Calculated properties

When an isolated pair of neutral F and Br atoms (lowest electronic state found, positive if the Br end is positive) is calculated with scalar-relativistic r²SCAN, the dipole moment with the atoms 1 Å apart is -2.99 D, the dipole moment with the atoms 1.1 Å apart is -2.32 D, the dipole moment with the atoms 1.2 Å apart is -1.62 D, the dipole moment with the atoms 1.3 Å apart is -0.96 D, the dipole moment with the atoms 1.4 Å apart is -0.35 D and the dipole moment with the atoms 1.5 Å apart is 0.19 D.

When an ordered monolayer of the phosphonic acid C11H23O3P (R-PO(OH)2 → RPO3H* + ½ H2, R = undec-10-enyl) on bare Co(0001) substrate (4.76 × 10¹⁴ molecules/cm², 1 per cell) is calculated with BEEF-vdW on rev-vdW-DF2 geometries (remark: not checked against measurements; uncertain by about 0.2 μB), the spin moment change Δms of the FM slab on coating is 0.0 μB per molecule.

When the gas-phase reaction BMe2Et → BMe2 + Et is calculated with a collision-limit estimate on CCSD(T)//PBE0-D3(BJ) (remark: not checked against measurements), the log₁₀ of the upper-bound high-pressure-limit rate coefficient in s⁻¹ at 200 °C is -25.9, the log₁₀ of the upper-bound high-pressure-limit rate coefficient in s⁻¹ at 300 °C is -17.8 and the log₁₀ of the upper-bound high-pressure-limit rate coefficient in s⁻¹ at 400 °C is -12.2.

We ran DD-r²SCAN on a Ga-on-N antisite in gallium nitride (GaN) (M_tot = 3 μ_B at q = +1, M_tot = 2 μ_B at q = 0) (remark: such values missed their lab check) and found that its structural relaxation energy of the q = +1 state from the atomic positions of the q = 0 state is 0.56 eV, its HR factor, q = +1, starting at the q = 0 geometry is 14, its effective vibrational quantum ħΩ at charge +1 along the generalized coordinate Q between charge states +1 and 0 is 34 meV, its structural relaxation energy of the q = 0 state from the atomic positions of the q = +1 state is 0.60 eV, its HR factor, q = 0, starting at the q = +1 geometry is 14 and its effective vibrational quantum ħΩ at charge 0 along the generalized coordinate Q between charge states +1 and 0 is 38 meV.

When the reaction Al(C2H5)(Cp)* → Al(Cp)* + C2H5* on Al-terminated Al3Ta(110) is calculated with r²SCAN+rVV10//rev-vdW-DF2 (remark: the same calculation in rev-vdW-DF2 missed its lab check; no saddle was found on the path; the top lies below the separated reactants or products), the peak energy of the proposed reaction pathway with respect to the adsorbed reactant is 0.18 eV.

When gaseous Ga(SiMe3)Cl2 (name: dichloro(trimethylsilyl)gallium) is calculated with binary-encounter-Bethe (BEB) theory on Hartree-Fock orbitals with an ωB97M-V threshold (remark: not checked against measurements), the total EI cross section (10 eV) is 0.0588 Å², the total EI cross section (12 eV) is 0.400 Å², the total EI cross section (15 eV) is 2.38 Å², the total EI cross section (20 eV) is 7.27 Å², the total EI cross section (30 eV) is 14.0 Å² and the total EI cross section (50 eV) is 19.4 Å².

When the reaction HfCp(OMe)3 → Hf(C5H5)(OMe)2* + OMe* (HfCp(OMe)3 = (cyclopentadienyl)trimethoxohafnium) at a full inhibitor layer of butanethiol (bound by BuSH → C4H9* + S* + ½ H2; 2.7 per nm²) on clean tungsten (110) surface (A = 1.48 nm², P = 10 Pa) is calculated with transition-state theory on rev-vdW-DF2//r²SCAN+rVV10 (remark: not checked against measurements; no saddle was found; the inhibitors move aside, over an unknown barrier; the product can fall back, so it assumes a further step that takes 1 s; the products lie above the transition state; with estimated vibrations), the log₁₀ of the net reaction rate per surface site (s⁻¹) at 150 °C, side reactions ignored is -25.9, the log₁₀ of the net reaction rate per surface site (s⁻¹) at 250 °C, side reactions ignored is -24.6 and the log₁₀ of the net reaction rate per surface site (s⁻¹) at 350 °C, side reactions ignored is -23.7.

When Cl on O's site in amorphous InGaZnO4 of low density (5.24 g/cm³) (at an O site originally bonded to Zn at 2.02 Å, Zn at 2.04 Å, In at 2.22 Å, In at 2.23 Å, Fermi level at the conduction band minimum, against ½Cl2 and ½O2) is calculated with HSE06 (relaxed in HSE06) (remark: a learned potential made the glass; not checked against measurements; one site in one model), the E_form, charge state +1 is 1.23 eV and the E_form, charge state -1 is 2.33 eV.

When H at an interstitial site next to H at an interstitial site in baddeleyite (ZrO₂) (charge-state-specific ground-state geometry) is calculated with HSE06 (remark: the pair may not be bound; not checked against measurements), the trace of the relaxation volume tensor for q = +2, EF at the VBM is 2.2 Å3, the relaxation volume for q = +2, EF at the CBM is 1.1 Å3, the strain derivative of the defect formation energy, dE_f/dε, for biaxial tension in the (001) plane, q = +2, EF at the VBM is -54 meV/% and the slope of defect formation energy vs. tensile strain, uniaxial stress along [100], charge +2, Fermi level at the valence band edge is 43 meV/%.

When an O atom (of a hydroxyl; neighbours Zn at 1.91 Å (which has 4 O), Zn at 2.03 Å (4 O), In at 2.28 Å (6 O); H at 1.017 Å; 1.02 Å from the defect) at interstitial H (charge -1; as a hydroxyl; nearest metals Zn at 2.4 Å, In at 2.5 Å, Zn at 2.7 Å, Zn at 2.7 Å and In at 2.9 Å) in amorphous In-Ga-Zn oxide (In:Ga:Zn = 2:1:2) is calculated with r²SCAN (remark: not checked against measurements; a learned potential made the glass; metals trap two of the electrons, and in HSE06 such forms are almost never as stable as charge +1; includes a lasting rearrangement of the glass; without the cell's charged background, about 0.2 eV higher per unit of positive charge; with the core hole its sign may differ), the ΔEB(O 1s, initial state) with respect to the pristine-film O average is 1.00 eV and the initial-state O 1s core-level shift (CLS) from the same atom's binding energy in the pristine structure is 1.12 eV.

When gaseous NbF2Cl3 (name: trichlorodifluoroniobium) is calculated with ωB97X-D3(BJ), the Nb–F distance (center to ligand) is 1.864 Å, the Nb–Cl distance (center to ligand) is 2.256 Å, the ∠Cl–Nb–Cl is 120 degrees, the θ(Cl–Nb–F) is 90 degrees and the ∠F–Nb–F is 180 degrees.

When Ga-doped wurtzite AlN with Ga on 50% of cation sites (σ = 0, Al₂₄Ga₂₄N₄₈ SQS (one configuration), homogeneous P reversal, wurtzite → h-BN-like → inverted wurtzite) is calculated with HSE06 on r²SCAN+rVV10 geometries, the calculated bandgap energy (at the transition state) is 3.6 eV.